DFT results

* InP (indium phosphide), V_In, charge state -3: DFT (PBEsol) (remark: from a small supercell, whose images affect the defect strongly; a lower structure may have been missed; this charge state may not be the stable one) distance of the 4 nearest-neighbour P atoms from the vacant lattice site 2.20 Å